Calculated properties

[r2SCAN] monoclinic GaCaLiN2 (space group P2_1/c, monoclinic), (010) slab, top layer LiN, then CaGaN: displacement of surface nitrogen atoms away from the middle of the slab = -0.13 Å, displacement of surface lithium atoms away from the middle of the slab = 0.62 Å